First-principles data

crystal & case & functional & remark & ΔH_298 with respect to the isolated reactants [kJ mol⁻¹] \\
\hline
the product complex of the gas-phase ligand exchange Ru(C2H5)Cp(CO)2 + BCl3 → RuCpCl(CO)2 + BCl2CH2CH3 & singlet & r2SCAN-D4//ωB97X-D3(BJ) & not checked against measurements & -51.6 \\
product complex for the gas-phase ligand-exchange reaction W(CH$_{3}$)$_{3}$Br$_{2}$ + Al(CH$_{3}$)$_{3}$ → W(CH$_{3}$)$_{4}$Br + Al(CH$_{3}$)$_{2}$Br & doublet & ωB97M-V//ωB97X-D3(BJ) & not checked against measurements; strong spin-orbit coupling is left out & -87.1 \\
entrance-channel complex of the gas-phase MoO$_{2}$(NH$_{2}$)Br + NH$_{3}$ → MoO$_{2}$(NH$_{2}$)$_{2}$ + HBr protolysis & singlet & PBE0-D3(BJ)//ωB97X-D3(BJ) & not checked against measurements & -56.0 \\
product complex of the gas-phase protolysis ScCp2Cl + HI → ScCpClI + CpH & singlet & ωB97M-V//ωB97X-D3(BJ) & not checked against measurements & -62.7 \\
the reactant complex of the gas-phase ligand exchange SiH2(OCH3)2 + BH3 → SiH3OCH3 + BH2OCH3 & singlet & PW6B95-D3(BJ)//ωB97X-D3(BJ) & not checked against measurements & -77.9 \\
the reactant complex of the gas-phase protolysis WBr5 + N2H4 → W(NH2NH)Br4 + HBr & doublet & PBE0-D3(BJ)//ωB97X-D3(BJ) & not checked against measurements; strong spin-orbit coupling is left out & -124.1 \\
product complex for the gas-phase ligand-exchange reaction ReF$_{6}$ + Al(C$_{2}$H$_{5}$)$_{3}$ → Re(C$_{2}$H$_{5}$)F$_{5}$ + Al(C$_{2}$H$_{5}$)$_{2}$F & doublet & PW6B95-D3(BJ)//ωB97X-D3(BJ) & not checked against measurements; strong spin-orbit coupling is left out & -238.9 \\
the reactant complex of the gas-phase protolysis SiCl3OH + H2O → SiCl2(OH)2 + HCl & singlet & r2SCAN-D4//ωB97X-D3(BJ) & not checked against measurements & -32.2 \\
the reactant complex of the gas-phase protolysis InF3 + PH3 → In(PH2)F2 + HF & singlet & PBE0-D3(BJ)//ωB97X-D3(BJ) & not checked against measurements & -86.5 \\
pre-reaction complex of the gas-phase ligand exchange In(CH$_{3}$)Cl$_{2}$ + Al(CH$_{3}$)$_{3}$ → In(CH$_{3}$)$_{2}$Cl + Al(CH$_{3}$)$_{2}$Cl & singlet & ωB97M-V//ωB97X-D3(BJ) & not checked against measurements & -34.1 \\
reactant complex of the gas-phase abstraction Cu(Me-amd) + CH3 → Cu(CH3NC(CH3)NCH2) + CH4 & doublet; Me-amd: N,N'-dimethylacetamidinate & ωB97M-V//ωB97X-D3(BJ) & not checked against measurements & -156.6 \\
product complex of the gas-phase silylation YCp3 + SiH4 → Y(SiH3)Cp2 + CpH & singlet & PBE0-D3(BJ)//ωB97X-D3(BJ) & not checked against measurements & 88.9 \\
product complex of the gas-phase ligand exchange Cu(P(CH3)3)(acac) + Al(CH3)3 → Cu(P(CH3)3)(CH3) + Al(acac)(CH3)2 & singlet; acac: acetylacetonate & r2SCAN-D4//ωB97X-D3(BJ) & not checked against measurements & -144.9 \\
the product complex of the gas-phase ligand exchange GeCl2(CH3)2 + Al(CH3)3 → GeCl(CH3)3 + Al(CH3)2Cl & singlet & PBE0-D3(BJ)//ωB97X-D3(BJ) & not checked against measurements & -141.4 \\
the reactant complex of the gas-phase protolysis ScCp2Cl + CH3OH → Sc(CH3O)CpCl + CpH & singlet & ωB97M-V//ωB97X-D3(BJ) & not checked against measurements & -80.7 \\
intermediate of the gas-phase addition MoO2(acac)2 + BH3 → MoH(O)(BH2O)(acac)2 & singlet, with both the old and the new bonds; acac: acetylacetonate & PBE0-D3(BJ)//ωB97X-D3(BJ) & not checked against measurements & -96.8 \\
entrance-channel complex of the gas-phase Sc(NH$_{2}$)Br$_{2}$ + NH$_{3}$ → Sc(NH$_{2}$)$_{2}$Br + HBr protolysis & singlet & PW6B95-D3(BJ)//ωB97X-D3(BJ) & not checked against measurements & -130.9 \\
reactant complex of the gas-phase abstraction Ni(tmeda)Cl2 + OH → Ni(CH3N(CH2)CH2CH2N(CH3)CH3)Cl2 + H2O & doublet; tmeda: tetramethylethylenediamine & PBE0-D3(BJ)//ωB97X-D3(BJ) & not checked against measurements; spin-contaminated & -98.8 \\
entrance-channel complex of the gas-phase W(CH$_{3}$O)$_{2}$Br$_{3}$ + CH$_{3}$OH → W(CH$_{3}$O)$_{3}$Br$_{2}$ + HBr protolysis & doublet & ωB97M-V//ωB97X-D3(BJ) & not checked against measurements; strong spin-orbit coupling is left out & -98.2 \\
pre-reaction complex of the gas-phase ligand exchange Al(CH$_{3}$)$_{2}$Cl + SiH(CH$_{3}$)$_{3}$ → AlH(CH$_{3}$)$_{2}$ + SiCl(CH$_{3}$)$_{3}$ & singlet & PW6B95-D3(BJ)//ωB97X-D3(BJ) & not checked against measurements & -41.7 \\
entrance-channel complex of the gas-phase Ga(OH)$_{2}$F + H$_{2}$O → Ga(OH)$_{3}$ + HF protolysis & singlet & PBE0-D3(BJ)//ωB97X-D3(BJ) & not checked against measurements & -75.2 \\
product complex of the gas-phase abstraction Pt(CH3)2(cod) + O → Pt(cyclo[CH2CH2CHCHCH2CHCHCH])(CH3)2 + OH & triplet; cod: 1,5-cyclooctadiene & PBE0-D3(BJ)//ωB97X-D3(BJ) & not checked against measurements & -134.7 \\
the reactant complex of the gas-phase protolysis NiCl2 + (CH3)3CNH2 → Ni((CH3)3CNH)Cl + HCl & triplet & r2SCAN-D4//ωB97X-D3(BJ) & not checked against measurements & -140.9 \\
reactant complex of the gas-phase protolysis Mo((CH3)3CN)2Cl2 + N2H4 → Mo((CH3)3CN)2(NH2NH)Cl + HCl & singlet & PW6B95-D3(BJ)//ωB97X-D3(BJ) & not checked against measurements & -73.4 \\